Calculated properties

compound & space group & method & remark & result \\
\hline
LiIn5Se4S4 & F-43m & r²SCANh & - & E_f -0.84 eV/atom \\
Ru2Si & P-62m & r2SCAN & the magnetic order is undecided & maximum local magnetic moment 0.13 Bohr magnetons; spontaneous magnetization 0.04 T; absolute spin polarisation at the Fermi level 19 %; min(E_non-FM) − EFM 1 meV per magnetic atom \\